DFT results

Within PBEsol, Al-substituted Ta site in an a-Ta2O5 stack with TiN(001) electrodes on both sides and 5.2 more O per square nanometre (site coordinated to 1 N and 6 O, 2.8 Å from the electrode's surface plane at interface 1, 8.6×10¹³ cm⁻²) (remark: one site in one model; includes a wider rearrangement of the stack; not checked against measurements) is found to have a formation energy at the electrode's Fermi level (against fcc Al and bcc Ta) of 1.16 eV.
Within PBEsol, interstitial F in a stack of amorphous Al2O3 between Ru(0001) electrodes (3.5 Å inside the electrode from interface 2, 10.5×10¹³ per cm²) (remark: one site in one model; not checked against measurements) is found to have an E^f at E_F of the metal electrode, vs. F2 molecules of 2.96 eV.
Sc_Al in the Mo(110)/a-Al2O3/Mo(110) stack with 6.2 excess O per nm² (at interface 1, 2.4 Å from the electrode's outer plane, bonded to 5 O, 8.9×10¹³ per cm²) was studied in LAK (remark: one site in one model; not checked against measurements), where its formation energy at the electrode's Fermi level (against hcp Sc and fcc Al) equals -1.24 eV.
Within r²SCAN, substitutional H on the O site in the TiN(001)/m-HfO2(010)/TiN(001) MIM stack, O-rich by 7.5 per nm² (3-fold Hf-coordinated site in m-HfO2, 10.0 Å from the electrode's outermost plane at interface 1, 9.4×10¹³ cm⁻²) (remark: one site in one model; not checked against measurements) is found to have a formation energy at the Fermi energy of the electrode, using H2 and O2 molecules as chemical potential references of 4.67 eV.
Within LAK, N substituting for O in amorphous HfO2 sandwiched between Ru(0001) electrodes (in amorphous HfO2, 4.9 Å from the outermost electrode layer at interface 1, site with 3 Hf nearest neighbours, areal density 10.5×10¹³ cm⁻²) (remark: one site in one model; includes a wider rearrangement of the stack; far spins add noise; not checked against measurements) is found to have a formation energy at the Fermi energy of the electrode, using N2 and O2 molecules as chemical potential references of 3.85 eV.
Within r²SCAN, Ti-substituted Zr site in an a-ZrO2 stack with TiN(001) electrodes on both sides and 5.2 more O per square nanometre (site coordinated to 1 N and 6 O, 2.3 Å from the electrode's surface plane at interface 1, 8.6×10¹³ cm⁻²) (remark: one site in one model; includes a wider rearrangement of the stack; not checked against measurements) is found to have a formation energy at the electrode Fermi energy with respect to hexagonal close-packed Ti and Zr of 1.25 eV.
Within r²SCAN, interstitial H in a TaN(001)/a-SiO2/TaN(001) stack with an excess of 4.0 O per nm² (depth in electrode 3.2 Å (from interface 1), sheet density 8.0×10¹³ cm⁻²) (remark: one site in one model; not checked against measurements) is found to have an E^f at E_F of the metal electrode, vs. H2 molecules of 1.37 eV.